Computed values

AlTiCu$_{2}$ (space group P6$_{3}$/mmc, no. 194)
functional: r2SCAN
reflectance at a wavelength of 450 nm: 46 %
reflectance at a wavelength of 550 nm: 51 %
reflectance at a wavelength of 633 nm: 53 %
reflectance at a wavelength of 650 nm: 53 %

InAg$_{3}$Sr$_{4}$ (space group Pmm2, no. 25)
functional: r2SCAN
reflectance at a wavelength of 450 nm: 49 %
reflectance at a wavelength of 550 nm: 62 %
reflectance at a wavelength of 633 nm: 63 %
reflectance at a wavelength of 650 nm: 64 %

Mn$_{4}$VTi$_{5}$ (space group P4/mmm, no. 123)
functional: r2SCAN
reflectance at a wavelength of 450 nm: 44 %
reflectance at a wavelength of 550 nm: 45 %
reflectance at a wavelength of 633 nm: 47 %
reflectance at a wavelength of 650 nm: 47 %

V5CP2 (space group Pbam)
functional: r2SCAN
reflectance at a wavelength of 450 nm: 56 %
reflectance at a wavelength of 550 nm: 58 %
reflectance at a wavelength of 633 nm: 59 %
reflectance at a wavelength of 650 nm: 59 %

CuSc$_{3}$C$_{4}$ (space group Immm, no. 71)
functional: r2SCAN
reflectance at a wavelength of 450 nm: 34 %
reflectance at a wavelength of 550 nm: 40 %
reflectance at a wavelength of 633 nm: 46 %
reflectance at a wavelength of 650 nm: 46 %

Bi$_{4}$ZrHf (space group P2/m, no. 10)
functional: r²SCAN+rVV10
reflectance at a wavelength of 450 nm: 54 %
reflectance at a wavelength of 550 nm: 57 %
reflectance at a wavelength of 633 nm: 59 %
reflectance at a wavelength of 650 nm: 58 %

Au$_{2}$Sc$_{6}$ON (space group Fm$\bar{3}$m, no. 225)
functional: r2SCAN
reflectance at a wavelength of 450 nm: 42 %
reflectance at a wavelength of 550 nm: 51 %
reflectance at a wavelength of 633 nm: 50 %
reflectance at a wavelength of 650 nm: 48 %

Ni$_{5}$Co$_{4}$ (space group I4/mmm, no. 139)
functional: r2SCAN
reflectance at a wavelength of 450 nm: 65 %
reflectance at a wavelength of 550 nm: 65 %
reflectance at a wavelength of 633 nm: 67 %
reflectance at a wavelength of 650 nm: 68 %

In$_{5}$ZnCa (space group P4/mmm, no. 123)
functional: r2SCAN
reflectance at a wavelength of 450 nm: 71 %
reflectance at a wavelength of 550 nm: 75 %
reflectance at a wavelength of 633 nm: 79 %
reflectance at a wavelength of 650 nm: 79 %

Rh3Pb2S2 (space group R-3m)
functional: r2SCAN
reflectance at a wavelength of 450 nm: 44 %
reflectance at a wavelength of 550 nm: 43 %
reflectance at a wavelength of 633 nm: 49 %
reflectance at a wavelength of 650 nm: 50 %

ScCuZn2 (space group Cmcm)
functional: r2SCAN
reflectance at a wavelength of 450 nm: 59 %
reflectance at a wavelength of 550 nm: 60 %
reflectance at a wavelength of 633 nm: 59 %
reflectance at a wavelength of 650 nm: 59 %

Mn6CoNi (space group P4/mmm)
functional: r2SCAN
reflectance at a wavelength of 450 nm: 56 %
reflectance at a wavelength of 550 nm: 64 %
reflectance at a wavelength of 633 nm: 63 %
reflectance at a wavelength of 650 nm: 63 %

InZnHf$_{2}$ (space group P4/mmm, no. 123)
functional: r2SCAN
reflectance at a wavelength of 450 nm: 44 %
reflectance at a wavelength of 550 nm: 46 %
reflectance at a wavelength of 633 nm: 50 %
reflectance at a wavelength of 650 nm: 50 %

YPt2Ge3 (space group C2/m)
functional: r2SCAN
reflectance at a wavelength of 450 nm: 54 %
reflectance at a wavelength of 550 nm: 54 %
reflectance at a wavelength of 633 nm: 56 %
reflectance at a wavelength of 650 nm: 56 %

Al$_{2}$Pd$_{2}$Y (space group I4/mmm, no. 139)
functional: r2SCAN
reflectance at a wavelength of 450 nm: 41 %
reflectance at a wavelength of 550 nm: 71 %
reflectance at a wavelength of 633 nm: 79 %
reflectance at a wavelength of 650 nm: 80 %

Ga$_{12}$Rh$_{6}$La (space group R$\bar{3}$m, no. 166)
functional: r2SCAN
reflectance at a wavelength of 450 nm: 47 %
reflectance at a wavelength of 550 nm: 50 %
reflectance at a wavelength of 633 nm: 50 %
reflectance at a wavelength of 650 nm: 50 %

Rh$_{7}$Zr$_{4}$Ge$_{6}$ (space group Im$\bar{3}$m, no. 229)
functional: r2SCAN
reflectance at a wavelength of 450 nm: 51 %
reflectance at a wavelength of 550 nm: 55 %
reflectance at a wavelength of 633 nm: 51 %
reflectance at a wavelength of 650 nm: 53 %

Cu$_{9}$LaSr$_{2}$ (space group R$\bar{3}$m, no. 166)
functional: r2SCAN
reflectance at a wavelength of 450 nm: 52 %
reflectance at a wavelength of 550 nm: 58 %
reflectance at a wavelength of 633 nm: 61 %
reflectance at a wavelength of 650 nm: 62 %

AlZnPt$_{2}$Ca$_{2}$ (space group Ibam, no. 72)
functional: r2SCAN
reflectance at a wavelength of 450 nm: 53 %
reflectance at a wavelength of 550 nm: 68 %
reflectance at a wavelength of 633 nm: 70 %
reflectance at a wavelength of 650 nm: 70 %

Bi$_{2}$Ba$_{4}$N (space group I4/mmm, no. 139)
functional: r²SCAN+rVV10
reflectance at a wavelength of 450 nm: 33 %
reflectance at a wavelength of 550 nm: 34 %
reflectance at a wavelength of 633 nm: 29 %
reflectance at a wavelength of 650 nm: 28 %

Th2Zn17-type Fe$_{17}$Gd$_{2}$
functional: r2SCAN
reflectance at a wavelength of 450 nm: 52 %
reflectance at a wavelength of 550 nm: 53 %
reflectance at a wavelength of 633 nm: 55 %
reflectance at a wavelength of 650 nm: 55 %

Zr3IrAu2Zn3 (space group P-62m)
functional: r2SCAN
reflectance at a wavelength of 450 nm: 50 %
reflectance at a wavelength of 550 nm: 51 %
reflectance at a wavelength of 633 nm: 48 %
reflectance at a wavelength of 650 nm: 47 %

NbTaP$_{2}$ (space group Imm2, no. 44)
functional: r2SCAN
reflectance at a wavelength of 450 nm: 45 %
reflectance at a wavelength of 550 nm: 49 %
reflectance at a wavelength of 633 nm: 49 %
reflectance at a wavelength of 650 nm: 49 %

Pt$_{3}$PdLa$_{4}$ (space group Pmm2, no. 25)
functional: r2SCAN
reflectance at a wavelength of 450 nm: 45 %
reflectance at a wavelength of 550 nm: 42 %
reflectance at a wavelength of 633 nm: 45 %
reflectance at a wavelength of 650 nm: 45 %

Ni$_{4}$MgCa$_{2}$Sb$_{3}$ (space group P$\bar{4}$m2, no. 115)
functional: r2SCAN
reflectance at a wavelength of 450 nm: 38 %
reflectance at a wavelength of 550 nm: 44 %
reflectance at a wavelength of 633 nm: 53 %
reflectance at a wavelength of 650 nm: 55 %

Sr2MgSbO6 (space group Fm-3m)
functional: r2SCAN
reflectance at a wavelength of 450 nm: 5 %
reflectance at a wavelength of 550 nm: 3 %
reflectance at a wavelength of 633 nm: 1 %
reflectance at a wavelength of 650 nm: 1 %

ZnTi (space group P4/mmm, no. 123)
functional: r2SCAN
reflectance at a wavelength of 450 nm: 51 %
reflectance at a wavelength of 550 nm: 50 %
reflectance at a wavelength of 633 nm: 52 %
reflectance at a wavelength of 650 nm: 52 %

InGaSn4 (space group Immm)
functional: r2SCAN
reflectance at a wavelength of 450 nm: 85 %
reflectance at a wavelength of 550 nm: 84 %
reflectance at a wavelength of 633 nm: 84 %
reflectance at a wavelength of 650 nm: 85 %

AlGaZn$_{2}$Sr (space group Imm2, no. 44)
functional: r2SCAN
reflectance at a wavelength of 450 nm: 57 %
reflectance at a wavelength of 550 nm: 56 %
reflectance at a wavelength of 633 nm: 48 %
reflectance at a wavelength of 650 nm: 46 %

Ti$_{4}$GaN$_{2}$S (space group P$\bar{6}$m2, no. 187)
functional: r2SCAN
reflectance at a wavelength of 450 nm: 47 %
reflectance at a wavelength of 550 nm: 56 %
reflectance at a wavelength of 633 nm: 55 %
reflectance at a wavelength of 650 nm: 55 %

Tl$_{3}$HgNa$_{4}$ (space group P$\bar{4}$m2, no. 115)
functional: r2SCAN
reflectance at a wavelength of 450 nm: 61 %
reflectance at a wavelength of 550 nm: 71 %
reflectance at a wavelength of 633 nm: 72 %
reflectance at a wavelength of 650 nm: 71 %

Al$_{8}$La$_{3}$Sr (space group R3m, no. 160)
functional: r2SCAN
reflectance at a wavelength of 450 nm: 59 %
reflectance at a wavelength of 550 nm: 61 %
reflectance at a wavelength of 633 nm: 60 %
reflectance at a wavelength of 650 nm: 60 %